r²SCAN+rVV10 gives a free-standing (1̄11) slab of monoclinic (P21/c) Hf₀.₅Zr₀.₅O₂ with 6 cation layers (Hf and Zr in alternate planes, bare, doped with 2 N for O and 1 O vacancy per 44 Å² cell, dopants in the second cation layer) (remark: not checked against measurements; includes a move of the O vacancy to the surface) a mean doping-induced bond-vector change in cation layer 1 from the dopant-side face of 0.82 Å, a mean doping-induced bond-vector change in cation layer 2 from the dopant-side face of 0.35 Å, a mean doping-induced bond-vector change in cation layer 3 from the dopant-side face of 0.14 Å, a mean doping-induced bond-vector change in cation layer 4 from the dopant-side face of 0.07 Å, a mean doping-induced bond-vector change in cation layer 5 from the dopant-side face of 0.04 Å and a mean doping-induced bond-vector change in cation layer 6 from the dopant-side face of 0.03 Å.
r²SCAN+rVV10 gives a free-standing (111) slab of monoclinic (P21/c) ZrO₂ with 6 cation layers (bare, defects per 49 Å²: 2 Al on Zr and 1 V_O, dopant position: middle layers) (remark: not checked against measurements) a mean change on doping in the bond vectors of cation layer 1, counted from the surface, mean of both faces of 0.04 Å, a mean change on doping in the bond vectors of cation layer 2, counted from the surface, mean of both faces of 0.15 Å and a mean change on doping in the bond vectors of cation layer 3, counted from the surface, mean of both faces of 0.30 Å.
r²SCAN+rVV10 gives a (100)-oriented freestanding β-Ga₂O₃ (C2/m) film 6 cation layers thick (indexed on a 12.2 × 3.0 × 5.8 Å cell, 2×1 cell, bare, doped with 2 N for O and 1 O vacancy per 35 Å² cell, dopants in the second cation layer) (remark: not checked against measurements) a mean doping-induced bond-vector change in cation layer 1 from the dopant-side face of 0.14 Å, a mean doping-induced bond-vector change in cation layer 2 from the dopant-side face of 0.64 Å, a mean doping-induced bond-vector change in cation layer 3 from the dopant-side face of 0.09 Å, a mean doping-induced bond-vector change in cation layer 4 from the dopant-side face of 0.03 Å, a mean doping-induced bond-vector change in cation layer 5 from the dopant-side face of 0.01 Å and a mean doping-induced bond-vector change in cation layer 6 from the dopant-side face of 0.00 Å.
r²SCAN+rVV10 predicts that a freestanding (010)-oriented ZrO₂ thin film 6 cation layers thick, cut from the ferroelectric orthorhombic Pca2_1 phase (c is the polar axis, 2×1 cell, bare, 1 La substituting Zr plus 1 interstitial H atom(s) per 54 Å² cell, in the second cation layer) (remark: not checked against measurements) has a mean doping-induced bond-vector change in cation layer 1 from the dopant-side face of 0.18 Å, a mean doping-induced bond-vector change in cation layer 2 from the dopant-side face of 0.18 Å, a mean doping-induced bond-vector change in cation layer 3 from the dopant-side face of 0.09 Å, a mean doping-induced bond-vector change in cation layer 4 from the dopant-side face of 0.03 Å, a mean doping-induced bond-vector change in cation layer 5 from the dopant-side face of 0.01 Å and a mean doping-induced bond-vector change in cation layer 6 from the dopant-side face of 0.01 Å.
r²SCAN+rVV10 predicts that a free-standing (100) film of 6 cation layers cut from polar orthorhombic (Pca21) ZrO2 (polar axis c, 1×2 cell, bare, doped with 2 In for Zr and 1 O vacancy per 51 Å² cell, dopants in the middle layers) (remark: not checked against measurements; the doped film is only metastable) has a mean change on doping in the bond vectors of cation layer 1, counted from the surface, mean of both faces of 0.18 Å, a mean change on doping in the bond vectors of cation layer 2, counted from the surface, mean of both faces of 0.22 Å and a mean change on doping in the bond vectors of cation layer 3, counted from the surface, mean of both faces of 0.22 Å.
r²SCAN+rVV10 gives a freestanding (001)-oriented ZrO₂ thin film 6 cation layers thick, cut from the ferroelectric orthorhombic Pca2_1 phase (P along c, 1×2 supercell, 2 × (OH⁻ on the P+ face, H⁺ on the P− face), 1 Si_Zr per 53 Å² cell, dopants in the central layers) (remark: not checked against measurements) a mean Δ bond vector, doped vs undoped, cation layer 1 from the positive end of the polarization of 0.05 Å, a mean Δ bond vector, doped vs undoped, cation layer 2 from the positive end of the polarization of 0.07 Å, a mean Δ bond vector, doped vs undoped, cation layer 3 from the positive end of the polarization of 0.24 Å, a mean Δ bond vector, doped vs undoped, cation layer 4 from the positive end of the polarization of 0.35 Å, a mean Δ bond vector, doped vs undoped, cation layer 5 from the positive end of the polarization of 0.15 Å and a mean Δ bond vector, doped vs undoped, cation layer 6 from the positive end of the polarization of 0.10 Å.
r²SCAN+rVV10 predicts that a freestanding (010)-oriented Hf₀.₅Zr₀.₅O₂ thin film 6 cation layers thick, cut from the ferroelectric orthorhombic Pca2_1 phase (polar axis c, Hf and Zr in alternate planes, 2×1 cell, bare, doped with 1 La for Hf and 1 interstitial H per 53 Å² cell, dopants in the middle layers) (remark: not checked against measurements; the doped film is only metastable; includes a lasting rearrangement of the host) has a mean change on doping in the bond vectors of cation layer 1, counted from the surface, mean of both faces of 0.14 Å, a mean change on doping in the bond vectors of cation layer 2, counted from the surface, mean of both faces of 0.26 Å and a mean change on doping in the bond vectors of cation layer 3, counted from the surface, mean of both faces of 0.21 Å.
r²SCAN+rVV10 gives a freestanding (001)-oriented HfO₂ thin film 6 cation layers thick, cut from the ferroelectric orthorhombic Pca2_1 phase (1×2 slab, polar c axis, OH⁻ and H⁺ adsorbed on the positive and negative faces respectively (2 each), 2 Al-for-Hf substitution and 1 O vacancy, counts per 52 Å² cell, dopants mid-slab) (remark: not checked against measurements; the doped film is only metastable) a mean Δ bond vector, doped vs undoped, cation layer 1 from the positive end of the polarization of 0.05 Å, a mean Δ bond vector, doped vs undoped, cation layer 2 from the positive end of the polarization of 0.07 Å, a mean Δ bond vector, doped vs undoped, cation layer 3 from the positive end of the polarization of 0.22 Å, a mean Δ bond vector, doped vs undoped, cation layer 4 from the positive end of the polarization of 0.60 Å, a mean Δ bond vector, doped vs undoped, cation layer 5 from the positive end of the polarization of 0.58 Å and a mean Δ bond vector, doped vs undoped, cation layer 6 from the positive end of the polarization of 0.38 Å.
r²SCAN+rVV10 predicts that a free-standing (1̄11) slab of monoclinic (P21/c) Hf₀.₅Zr₀.₅O₂ with 6 cation layers (Hf and Zr on alternating cation planes, unpassivated surfaces, 2 Y_Hf and 1 V_O per 44 Å² supercell, dopants in the next-to-outermost cation layer) (remark: not checked against measurements; includes a move of the O vacancy to the surface) has a mean doping-induced bond-vector change in cation layer 1 from the dopant-side face of 0.81 Å, a mean doping-induced bond-vector change in cation layer 2 from the dopant-side face of 0.42 Å, a mean doping-induced bond-vector change in cation layer 3 from the dopant-side face of 0.18 Å, a mean doping-induced bond-vector change in cation layer 4 from the dopant-side face of 0.09 Å, a mean doping-induced bond-vector change in cation layer 5 from the dopant-side face of 0.05 Å and a mean doping-induced bond-vector change in cation layer 6 from the dopant-side face of 0.03 Å.
r²SCAN+rVV10 predicts that a free-standing (001) slab of monoclinic (P21/c) Hf₀.₅Zr₀.₅O₂ with 6 cation layers (Hf and Zr in alternate planes, 2×1 cell, bare, doped with 1 Ba for Hf and 1 O vacancy per 53 Å² cell, dopants in the middle layers) (remark: not checked against measurements) has an average bond-vector distortion on doping, cation layer 1 counted from the higher-vacuum-level face of the undoped film of 0.29 Å, an average bond-vector distortion on doping, cation layer 2 counted from the higher-vacuum-level face of the undoped film of 0.54 Å, an average bond-vector distortion on doping, cation layer 3 counted from the higher-vacuum-level face of the undoped film of 0.78 Å, an average bond-vector distortion on doping, cation layer 4 counted from the higher-vacuum-level face of the undoped film of 0.27 Å, an average bond-vector distortion on doping, cation layer 5 counted from the higher-vacuum-level face of the undoped film of 0.09 Å and an average bond-vector distortion on doping, cation layer 6 counted from the higher-vacuum-level face of the undoped film of 0.06 Å.
r²SCAN+rVV10 predicts that a freestanding (100)-oriented HfO₂ thin film 6 cation layers thick, cut from the ferroelectric orthorhombic Pca2_1 phase (polar axis c, 1×2 cell, bare, doped with 2 N for O and 1 O vacancy per 51 Å² cell, dopants in the outermost cation layer) (remark: not checked against measurements; the doped film is only metastable) has a mean doping-induced bond-vector change in cation layer 1 from the dopant-side face of 0.65 Å, a mean doping-induced bond-vector change in cation layer 2 from the dopant-side face of 0.28 Å, a mean doping-induced bond-vector change in cation layer 3 from the dopant-side face of 0.11 Å, a mean doping-induced bond-vector change in cation layer 4 from the dopant-side face of 0.04 Å, a mean doping-induced bond-vector change in cation layer 5 from the dopant-side face of 0.02 Å and a mean doping-induced bond-vector change in cation layer 6 from the dopant-side face of 0.01 Å.
r²SCAN+rVV10 gives a freestanding (110)-oriented rutile TiO₂ (P42/mnm) film 6 cation layers thick (2×1 cell, bare, 2 Ga and 1 V_O per 38 Å² cell with Ga substituted for Ti, dopants in the middle layers) (remark: not checked against measurements) a mean change on doping in the bond vectors of cation layer 1, counted from the surface, mean of both faces of 0.02 Å, a mean change on doping in the bond vectors of cation layer 2, counted from the surface, mean of both faces of 0.04 Å and a mean change on doping in the bond vectors of cation layer 3, counted from the surface, mean of both faces of 0.29 Å.
r²SCAN+rVV10 gives a vacuum-separated Hf₀.₅Zr₀.₅O₂ (001) slab containing 6 cation planes and constructed from the antipolar orthorhombic structure (space group Pbca) (indexed on a 10.0 × 5.2 × 5.1 Å cell, Hf and Zr in alternate planes, bare, doped with 1 Ge for Hf per 53 Å² cell, dopants in the outermost cation layer) (remark: not checked against measurements) a mean doping-induced bond-vector change in cation layer 1 from the dopant-side face of 0.68 Å, a mean doping-induced bond-vector change in cation layer 2 from the dopant-side face of 0.18 Å, a mean doping-induced bond-vector change in cation layer 3 from the dopant-side face of 0.07 Å, a mean doping-induced bond-vector change in cation layer 4 from the dopant-side face of 0.03 Å, a mean doping-induced bond-vector change in cation layer 5 from the dopant-side face of 0.01 Å and a mean doping-induced bond-vector change in cation layer 6 from the dopant-side face of 0.01 Å.
r²SCAN+rVV10 gives a free-standing (1̄11) slab of monoclinic (P21/c) HfO₂ with 6 cation layers (clean surfaces, 2 Y substituting for Hf and 1 O vacancy per 44 Å² cell, dopants in the subsurface (second) cation layer) (remark: not checked against measurements; includes a move of the O vacancy to the surface) a mean doping-induced bond-vector change in cation layer 1 from the dopant-side face of 0.82 Å, a mean doping-induced bond-vector change in cation layer 2 from the dopant-side face of 0.42 Å, a mean doping-induced bond-vector change in cation layer 3 from the dopant-side face of 0.17 Å, a mean doping-induced bond-vector change in cation layer 4 from the dopant-side face of 0.09 Å, a mean doping-induced bond-vector change in cation layer 5 from the dopant-side face of 0.05 Å and a mean doping-induced bond-vector change in cation layer 6 from the dopant-side face of 0.04 Å.
r²SCAN+rVV10 predicts that a freestanding (001)-oriented Hf₀.₅Zr₀.₅O₂ thin film 6 cation layers thick, cut from the ferroelectric orthorhombic Pca2_1 phase (polar axis c, Hf and Zr in alternate planes, 1×2 cell, with 2 × (OH⁻ added on the positive face and H⁺ added on the negative face), doped with 1 Si for Hf per 53 Å² cell, dopants in the middle layers) (remark: not checked against measurements; the doped film is only metastable) has a mean Δ bond vector, doped vs undoped, cation layer 1 from the positive end of the polarization of 0.09 Å, a mean Δ bond vector, doped vs undoped, cation layer 2 from the positive end of the polarization of 0.10 Å, a mean Δ bond vector, doped vs undoped, cation layer 3 from the positive end of the polarization of 0.25 Å, a mean Δ bond vector, doped vs undoped, cation layer 4 from the positive end of the polarization of 0.34 Å, a mean Δ bond vector, doped vs undoped, cation layer 5 from the positive end of the polarization of 0.13 Å and a mean Δ bond vector, doped vs undoped, cation layer 6 from the positive end of the polarization of 0.08 Å.
r²SCAN+rVV10 predicts that a free-standing (110) film of 6 cation layers cut from rutile (P42/mnm) TiO2 (2×1 cell, bare, doped with 1 Y for Ti and 1 interstitial H per 38 Å² cell, dopants in the second cation layer) (remark: not checked against measurements) has a mean doping-induced bond-vector change in cation layer 1 from the dopant-side face of 0.11 Å, a mean doping-induced bond-vector change in cation layer 2 from the dopant-side face of 0.28 Å, a mean doping-induced bond-vector change in cation layer 3 from the dopant-side face of 0.06 Å, a mean doping-induced bond-vector change in cation layer 4 from the dopant-side face of 0.03 Å, a mean doping-induced bond-vector change in cation layer 5 from the dopant-side face of 0.01 Å and a mean doping-induced bond-vector change in cation layer 6 from the dopant-side face of 0.01 Å.
r²SCAN+rVV10 predicts that a free-standing (110) film of 6 cation layers cut from rutile (P42/mnm) TiO2 (2×1 cell, bare, doped with 1 Zn for Ti and 1 O vacancy per 38 Å² cell, dopants in the middle layers) (remark: not checked against measurements) has a mean change on doping in the bond vectors of cation layer 1, counted from the surface, mean of both faces of 0.01 Å, a mean change on doping in the bond vectors of cation layer 2, counted from the surface, mean of both faces of 0.04 Å and a mean change on doping in the bond vectors of cation layer 3, counted from the surface, mean of both faces of 0.29 Å.
r²SCAN+rVV10 gives a freestanding (111)-oriented HfO₂ thin film 6 cation layers thick, cut from the ferroelectric orthorhombic Pca2_1 phase (polar axis c, with 1 × (OH⁻ added on the positive face and H⁺ added on the negative face), doped with 1 La for Hf and 1 interstitial H per 45 Å² cell, dopants in the middle layers) (remark: not checked against measurements) a mean Δ bond vector, doped vs undoped, cation layer 1 from the positive end of the polarization of 0.01 Å, a mean Δ bond vector, doped vs undoped, cation layer 2 from the positive end of the polarization of 0.02 Å, a mean Δ bond vector, doped vs undoped, cation layer 3 from the positive end of the polarization of 0.10 Å, a mean Δ bond vector, doped vs undoped, cation layer 4 from the positive end of the polarization of 0.23 Å, a mean Δ bond vector, doped vs undoped, cation layer 5 from the positive end of the polarization of 0.07 Å and a mean Δ bond vector, doped vs undoped, cation layer 6 from the positive end of the polarization of 0.02 Å.
r²SCAN+rVV10 gives a freestanding (001)-oriented ZrO₂ thin film 6 cation layers thick, cut from the ferroelectric orthorhombic Pca2_1 phase (polar axis along c, 1×2 supercell (53 Å²) with 2 OH⁻ adsorbed on the positive surface and 2 H⁺ on the negative surface, 1 Ba substituting for Zr and 1 oxygen vacancy, dopants in the outermost cation layer of the positive polar surface) (remark: not checked against measurements; includes a lasting rearrangement of the host) a mean Δ bond vector, doped vs undoped, cation layer 1 from the positive end of the polarization of 0.83 Å, a mean Δ bond vector, doped vs undoped, cation layer 2 from the positive end of the polarization of 0.24 Å, a mean Δ bond vector, doped vs undoped, cation layer 3 from the positive end of the polarization of 0.07 Å, a mean Δ bond vector, doped vs undoped, cation layer 4 from the positive end of the polarization of 0.03 Å, a mean Δ bond vector, doped vs undoped, cation layer 5 from the positive end of the polarization of 0.01 Å and a mean Δ bond vector, doped vs undoped, cation layer 6 from the positive end of the polarization of 0.01 Å.